Calculated properties

We ran transition-state theory on rev-vdW-DF2//r2SCAN+rVV10 on the reaction Mo(NtBu)2(NMe2)2 → Mo(NtBu)2(NMe2)* + NMe2* (Mo(NtBu)2(NMe2)2 = bis(tert-butylimido)bis(dimethylamido)molybdenum) at a full inhibitor layer of acetylacetone (enol) (bound by Hacac → C5H7O2* + ½ H2; 2.7 per nm²), less one molecule per cell, on pristine W(110) (1.48 nm² surface unit cell, gas-phase pressure of 10 Pa) (remark: not checked against measurements; a product has no bond to the surface, and might desorb; its electronic state is in doubt; with estimated vibrations) and found that its log10 of the reverse rate constant in s⁻¹ (250 °C) is 6.7.
We ran transition-state theory on optB88-vdW//r2SCAN+rVV10 on the reaction Ta(NMe2)5 → C10H29N5Ta* + H* (by C-H scission; Ta(NMe2)5 = pentakis(dimethylamido)tantalum) at a full inhibitor layer of aniline (bound by aniline → C6H6N* + ½ H2; 1.9 per nm²) on pristine Ru(0001) (1.57 nm² surface unit cell, gas-phase pressure of 10 Pa) (remark: not checked against measurements; a product has no bond to the surface, and might desorb; with estimated vibrations) and found that its log10 of the reverse rate constant in s⁻¹ (250 °C) is 11.2.
When the reaction [C4H9O3P]H* + MoO2Cl2 → [C4H9O3P]MoO2Cl* + HCl at a full inhibitor layer of butylphosphonic acid (bound by BuPO3H2 → PC4H10O3* + ½ H2; 5.6 per nm²), less one molecule per cell, on pristine TiN(100) (1.78 nm² surface unit cell, gas-phase pressure of 10 Pa) is calculated with transition-state theory on optB88-vdW//r2SCAN+rVV10 (remark: not checked against measurements; from a constrained structure, not a true saddle; the top may be a constrained point on the way into the layer; with estimated vibrations), the log10 of the reverse rate constant in s⁻¹ (400 °C) is 11.1 and the log10 of the reaction probability per collision (400 °C) is -5.6.
We ran transition-state theory on rev-vdW-DF2//r2SCAN+rVV10 on the reaction O-H* + AsH3 → O-AsH2* + H2 on amorphous Al2O3 with 7.2 OH per nm² (1.11 nm² cell, gas at 10 Pa) (remark: this method missed its lab check on sticking probabilities; a lower path may exist; a product has no bond to the surface, and might desorb; includes a surface proton's move; one patch of a glass that a learned potential made; the slab has a lower form) and found that its log10 of the reverse rate constant in s⁻¹ (250 °C) is -0.2.